the first transition state in the aqueous cleavage of the Mo-N bond of MoO2(OH)-NHMoO2OH (a cluster model of the oxidised surface of a nitride of Mo) by H2O2 (keeping its O-O bond), 3 further explicit waters, etchant at 1 mol/L, a path on which the metal first binds the new group; at this point: Mo-O forms; B3LYP-D4/C-PCM; Mo–N(leaving group) distance 2.092 Å; abs(ν_imag) 87 cm⁻¹; Mo-O distance (forming bond) 3.139 Å; forming bond–leaving group bond angle 69 degrees